DFT results

* hexagonal niobium diboride (NbB2) (P6/mmm), tin diffusing by the vacancy mechanism, substitutional on the Nb site, paired with V_Nb: DFT (r2SCAN) (remark: not checked against measurements; the ideal crystal is unstable in this method) solute-vacancy binding energy (positive if they attract) 0.45 eV